Simulation summary

At the GGA-PBEsol level, ZrMoSi2 (R-3m) (using the ZrTaSi2 cell parameters) shows a calculated bandgap of 0.00 eV.
At the GW (G0W0@PBE) level, YAlN2 (P3m1) shows a calculated bandgap of 2.69 eV.
According to LDA, CaSe (calcium monoselenide) (P6_3/mmc) has a calculated bandgap of 2.13 eV. As measured, CaSe (NaCl structure, Fm-3m) has a band gap of 3.85 eV (2 K, indirect, X-Gamma).
According to GW (G0W0@PBE), LiBeAs (P4/nmm) (on the lattice of LiBeP) has a calculated bandgap of 1.60 eV.